TiTaGe (I4/mmm) | MACE-MPA-0 (machine-learned potential) | elastic stiffness coefficient c44: 71.31 GPa | ν_VRH: 0.371
Ir2ZnGa (P4/mmm) | MACE-MPA-0 (machine-learned potential) | elastic stiffness coefficient c44: 102.6 GPa | ν_VRH: 0.333 | longitudinal wave velocity of the polycrystalline aggregate: 4.696 km/s | transverse sound velocity vt of the polycrystalline aggregate: 2.349 km/s | Debye temperature from elastic wave velocities: 325.6 K
V2Pt3 (I4/mmm) | PET-OMat-S (machine-learned potential) | elastic stiffness coefficient c44: 104.0 GPa | ν_VRH: 0.295 | longitudinal wave velocity of the polycrystalline aggregate: 4.802 km/s | transverse sound velocity vt of the polycrystalline aggregate: 2.590 km/s | Debye temperature from elastic wave velocities: 352.7 K
Cd5Be3Se4Te4 (R3m) | MACE-MPA-0 (machine-learned potential) | elastic stiffness coefficient c44: 11.70 GPa | ν_VRH: 0.360 | longitudinal wave velocity of the polycrystalline aggregate: 3.527 km/s | transverse sound velocity vt of the polycrystalline aggregate: 1.650 km/s | Debye temperature from elastic wave velocities: 182.0 K
ordered MgS0.8Se0.2 (R3m) | SevenNet-l3i5 (machine-learned potential) | elastic stiffness coefficient c44: 15.64 GPa | ν_VRH: 0.346 | longitudinal wave velocity of the polycrystalline aggregate: 5.866 km/s | transverse sound velocity vt of the polycrystalline aggregate: 2.845 km/s | Debye temperature from elastic wave velocities: 330.7 K
CaSc2Te3 (P-3m1) | SevenNet-l3i5 (machine-learned potential) | elastic stiffness coefficient c44: 32.84 GPa | ν_VRH: 0.303 | longitudinal wave velocity of the polycrystalline aggregate: 4.030 km/s | transverse sound velocity vt of the polycrystalline aggregate: 2.144 km/s | Debye temperature from elastic wave velocities: 235.6 K
AgCuAl2Se4 (I-4) | PET-MAD-S 1.6+D3(BJ) (machine-learned potential) | elastic stiffness coefficient c44: 28.67 GPa | ν_VRH: 0.348 | longitudinal wave velocity of the polycrystalline aggregate: 4.325 km/s | transverse sound velocity vt of the polycrystalline aggregate: 2.088 km/s | Debye temperature from elastic wave velocities: 246.9 K
Ti6N (P-31m) | PET-OMat-S (machine-learned potential) | elastic stiffness coefficient c44: 68.23 GPa | ν_VRH: 0.276 | longitudinal wave velocity of the polycrystalline aggregate: 6.775 km/s | transverse sound velocity vt of the polycrystalline aggregate: 3.771 km/s | Debye temperature from elastic wave velocities: 501.8 K
Hf3ZrCN3 (I4mm) | PET-OMat-S (machine-learned potential) | elastic stiffness coefficient c44: 129.3 GPa | ν_VRH: 0.240 | longitudinal wave velocity of the polycrystalline aggregate: 6.188 km/s | transverse sound velocity vt of the polycrystalline aggregate: 3.618 km/s | Debye temperature from elastic wave velocities: 521.5 K
Ni3Al2Si (P4/mmm) | SevenNet-0 (machine-learned potential) | elastic stiffness coefficient c44: 75.62 GPa | ν_VRH: 0.416 | longitudinal wave velocity of the polycrystalline aggregate: 6.180 km/s | transverse sound velocity vt of the polycrystalline aggregate: 2.338 km/s | Debye temperature from elastic wave velocities: 346.1 K
Ti3InN2 (P63/mmc) | SevenNet-l3i5 (machine-learned potential) | elastic stiffness coefficient c44: 60.91 GPa | ν_VRH: 0.296 | longitudinal wave velocity of the polycrystalline aggregate: 6.779 km/s | transverse sound velocity vt of the polycrystalline aggregate: 3.649 km/s | Debye temperature from elastic wave velocities: 518.4 K
CaScCu2Pb2 (P-3m1) | MACE-MPA-0 (machine-learned potential) | elastic stiffness coefficient c44: 27.30 GPa | ν_VRH: 0.264 | longitudinal wave velocity of the polycrystalline aggregate: 3.389 km/s | transverse sound velocity vt of the polycrystalline aggregate: 1.918 km/s | Debye temperature from elastic wave velocities: 225.3 K
MgLa2Al (Fm-3m) | r2SCAN | elastic stiffness coefficient c44: 42.32 GPa | ν_VRH: 0.239 | longitudinal wave velocity of the polycrystalline aggregate: 4.056 km/s | transverse sound velocity vt of the polycrystalline aggregate: 2.374 km/s | Debye temperature from elastic wave velocities: 254.5 K
HfPdCuIn (F-43m) | r2SCAN | elastic stiffness coefficient c44: 78.32 GPa | ν_VRH: 0.368 | longitudinal wave velocity of the polycrystalline aggregate: 4.284 km/s | transverse sound velocity vt of the polycrystalline aggregate: 1.958 km/s | Debye temperature from elastic wave velocities: 256.5 K
RbK4CuO2S (P4/mmm) | MACE-MPA-0 (machine-learned potential) | elastic stiffness coefficient c44: 3.16 GPa | ν_VRH: 0.334 | longitudinal wave velocity of the polycrystalline aggregate: 3.666 km/s | transverse sound velocity vt of the polycrystalline aggregate: 1.832 km/s | Debye temperature from elastic wave velocities: 201.7 K
Ta2Ru3In (P4/mmm) | PET-MAD-S 1.6 (machine-learned potential) | elastic stiffness coefficient c44: 78.24 GPa | ν_VRH: 0.322 | longitudinal wave velocity of the polycrystalline aggregate: 4.464 km/s | transverse sound velocity vt of the polycrystalline aggregate: 2.288 km/s | Debye temperature from elastic wave velocities: 301.3 K
BaIrPdO6 (P312) | MACE-MPA-0 (machine-learned potential) | elastic stiffness coefficient c44: 25.98 GPa | ν_VRH: 0.354 | longitudinal wave velocity of the polycrystalline aggregate: 4.423 km/s | transverse sound velocity vt of the polycrystalline aggregate: 2.103 km/s | Debye temperature from elastic wave velocities: 280.5 K
CuCd2GaS4 (I-4) | PET-OMAD-S (machine-learned potential) | elastic stiffness coefficient c44: 34.84 GPa | ν_VRH: 0.347 | longitudinal wave velocity of the polycrystalline aggregate: 4.645 km/s | transverse sound velocity vt of the polycrystalline aggregate: 2.250 km/s | Debye temperature from elastic wave velocities: 271.8 K
Au3AgCu2 (P4/mmm) | MACE-MPA-0 (machine-learned potential) | elastic stiffness coefficient c44: 52.24 GPa | ν_VRH: 0.384 | longitudinal wave velocity of the polycrystalline aggregate: 3.356 km/s | transverse sound velocity vt of the polycrystalline aggregate: 1.456 km/s | Debye temperature from elastic wave velocities: 194.0 K
Zr4Nb3 (I4/mmm) | PET-OMat-S (machine-learned potential) | elastic stiffness coefficient c44: 6.78 GPa | ν_VRH: 0.458 | longitudinal wave velocity of the polycrystalline aggregate: 3.889 km/s | transverse sound velocity vt of the polycrystalline aggregate: 1.084 km/s | Debye temperature from elastic wave velocities: 134.0 K
In5Ga2P3Sb4 (R3m) | PET-MAD-S 1.6 (machine-learned potential) | elastic stiffness coefficient c44: 22.85 GPa | ν_VRH: 0.296 | empirical-model Hv: 3.556 GPa | longitudinal wave velocity of the polycrystalline aggregate: 3.942 km/s | transverse sound velocity vt of the polycrystalline aggregate: 2.122 km/s | Debye temperature from elastic wave velocities: 228.7 K
WNi3Zn2 (P4/mmm) | PET-OMat-S (machine-learned potential) | elastic stiffness coefficient c44: 116.6 GPa | ν_VRH: 0.306 | longitudinal wave velocity of the polycrystalline aggregate: 5.037 km/s | transverse sound velocity vt of the polycrystalline aggregate: 2.663 km/s | Debye temperature from elastic wave velocities: 381.9 K
Sc4Y3N7 (R3m) | PET-OMat-S (machine-learned potential) | elastic stiffness coefficient c44: 129.0 GPa | ν_VRH: 0.199 | longitudinal wave velocity of the polycrystalline aggregate: 8.317 km/s | transverse sound velocity vt of the polycrystalline aggregate: 5.096 km/s | Debye temperature from elastic wave velocities: 714.5 K
CaZn2Al2 (P4/mmm) | MACE-MPA-0 (machine-learned potential) | elastic stiffness coefficient c44: 42.37 GPa | ν_VRH: 0.248 | longitudinal wave velocity of the polycrystalline aggregate: 5.226 km/s | transverse sound velocity vt of the polycrystalline aggregate: 3.026 km/s | Debye temperature from elastic wave velocities: 372.1 K
ZrNiCuSi2 (I-4m2) | MACE-MPA-0 (machine-learned potential) | elastic stiffness coefficient c44: 93.07 GPa | ν_VRH: 0.272 | longitudinal wave velocity of the polycrystalline aggregate: 6.285 km/s | transverse sound velocity vt of the polycrystalline aggregate: 3.517 km/s | Debye temperature from elastic wave velocities: 483.6 K
SrLa2S2F4 (I4/mmm) | PET-MAD-S 1.6 (machine-learned potential) | elastic stiffness coefficient c44: 43.99 GPa | ν_VRH: 0.293 | longitudinal wave velocity of the polycrystalline aggregate: 5.323 km/s | transverse sound velocity vt of the polycrystalline aggregate: 2.882 km/s | Debye temperature from elastic wave velocities: 364.7 K
SrMg2Sb2O8 (R-3) | MACE-MPA-0 (machine-learned potential) | elastic stiffness coefficient c44: 19.18 GPa | ν_VRH: 0.253 | longitudinal wave velocity of the polycrystalline aggregate: 3.954 km/s | transverse sound velocity vt of the polycrystalline aggregate: 2.274 km/s | Debye temperature from elastic wave velocities: 311.8 K
Ge3C (R-3m) | PET-OMat-S (machine-learned potential) | elastic stiffness coefficient c44: 40.82 GPa | ν_VRH: 0.235 | longitudinal wave velocity of the polycrystalline aggregate: 4.913 km/s | transverse sound velocity vt of the polycrystalline aggregate: 2.891 km/s | Debye temperature from elastic wave velocities: 363.9 K
ordered ZnS0.5Se0.25Te0.25 (P3m1) | PET-OMat-S+D3(BJ) (machine-learned potential) | elastic stiffness coefficient c44: 20.35 GPa | ν_VRH: 0.323 | longitudinal wave velocity of the polycrystalline aggregate: 4.398 km/s | transverse sound velocity vt of the polycrystalline aggregate: 2.250 km/s | Debye temperature from elastic wave velocities: 266.5 K
Hf3CuAl3Si2 (P-62m) | MACE-MPA-0 (machine-learned potential) | elastic stiffness coefficient c44: 114.4 GPa | ν_VRH: 0.290 | longitudinal wave velocity of the polycrystalline aggregate: 5.403 km/s | transverse sound velocity vt of the polycrystalline aggregate: 2.940 km/s | Debye temperature from elastic wave velocities: 385.6 K
YScCS (P-6m2) | HISS | elastic stiffness coefficient c44: 82.97 GPa | ν_VRH: 0.219 | longitudinal wave velocity of the polycrystalline aggregate: 7.520 km/s | transverse sound velocity vt of the polycrystalline aggregate: 4.510 km/s | Debye temperature from elastic wave velocities: 576.7 K
CuScSe2 (I-42d) | PET-OMat-S (machine-learned potential) | elastic stiffness coefficient c44: 12.15 GPa | ν_VRH: 0.422 | longitudinal wave velocity of the polycrystalline aggregate: 3.971 km/s | transverse sound velocity vt of the polycrystalline aggregate: 1.461 km/s | Debye temperature from elastic wave velocities: 169.7 K